Calculated properties

crystal & symmetry & theory & result \\
\hline
W2Se3S & P-6m2 & r²SCAN+rVV10 & compliances at 0 K (S11 + S12) 3.91 1/TPa; compliances at 0 K (S13) -0.86 1/TPa; compliances at 0 K (S33) 21.5 1/TPa \\
B2BaGa2O7 & Cmcm & r²SCAN & compliances at 0 K (S11) 10.3 1/TPa; compliances at 0 K (S22) 7.17 1/TPa; compliances at 0 K (S33) 9.26 1/TPa; compliances at 0 K (S12) -4.03 1/TPa; compliances at 0 K (S13) -2.03 1/TPa; compliances at 0 K (S23) -1.31 1/TPa \\